Computed values

r2SCAN meta-GGA gives Ti₅Pd₃ (P4/mmm) a log moment slope with log volume of 2.09 and a hydrostatic bulk modulus of 150 GPa.

r2SCAN meta-GGA gives HfVMn (Imma) a log moment slope with log volume of 2.04 and a hydrostatic bulk modulus of 113 GPa.

r2SCAN meta-GGA predicts that Sr₅MgZn₂ (I4/mcm) has a log moment slope with log volume of -2.23 and a hydrostatic bulk modulus of 18.7 GPa.

r2SCAN meta-GGA gives FeGa4Al (I4/mcm) a log moment slope with log volume of 1.71 and a hydrostatic bulk modulus of 87.7 GPa.